When CoSi2 (#225) (fluorite-type, (001)[110] shear at a fixed equitriaxial tension of 2 GPa, other stresses relaxed, stresses and strains counted from the hydrostatic state) is calculated with r2SCAN (remark: the structure may change to another form before the highest stress; past the first instability in r2SCAN), the enthalpy change on shearing to 14.9% strain at constant pressure is 74.4 meV atom⁻¹, the enthalpy change on shearing to 15.8% strain at constant pressure is 81.3 meV atom⁻¹, the enthalpy change on shearing to 17.5% strain at constant pressure is 96.9 meV atom⁻¹, the enthalpy change on shearing to 21% strain at constant pressure is 136.4 meV atom⁻¹, the enthalpy change on shearing to 24.5% strain at constant pressure is 186.5 meV atom⁻¹ and the enthalpy change on shearing to 28% strain at constant pressure is 246.3 meV atom⁻¹. When a Si atom (bonded to 3 N at 1.67 to 1.70 Å and 1 Se at 2.72 Å; bonded to the added Se; 5.8 Å into the amorphous Si3N4 from the other interface) at an N dangling bond (backed by two Si) with Se in place of the N (charge +2; 5.3 Å into the amorphous Si3N4 from the interface) in a stack of SiO2 on Si3N4 is calculated with PBEsol ΔSCF on HSE06 geometries (remark: atoms' shifts narrowly missed their lab check; one small model of the interface; the frozen core made Si's shifts 12% too large in test molecules), the ΔBE (Si 2p, same atom, with defect minus without) is 1.25 eV, the Si 2p ΔBE, initial-state part (with defect minus without, same atom) is 1.70 eV and the final-state relaxation contribution to the Si 2p BE shift vs. the same atom with no defect is -0.45 eV. When MoOCl4* dissociation to MoOCl3* + Cl* on the (110) face of Si-terminated Mo3Si carrying 3.0 N(CH3)2 per nm² (1.35 nm² surface supercell) is calculated with rev-vdW-DF2 (remark: this method missed its lab check on clean surfaces' barriers; the layer rearranges into a higher form than its reference, and a lower one may exist), the Ea from the adsorbed reactant is 0.22 eV, the transition-state energy referenced to the vapor-phase reactant is -2.88 eV and the ETS(covered) − ETS(clean), both relative to the gas phase is 0.53 eV. We ran r2SCAN on Mo on Sn's site in rutile SnO2 (P42/mnm) (in its lowest form at each charge) (remark: the supercell may bias an open shell's anisotropy; not checked against measurements) and found that its linear strain dependence of the formation energy under in-plane biaxial tension on (001), defect charge +1, Fermi level pinned at the valence band edge is 88 meV/% and its dE_f/dε (uniaxial stress ∥ [100], tensile ε > 0, q = +1, EF = E_VBM) is 18 meV/%.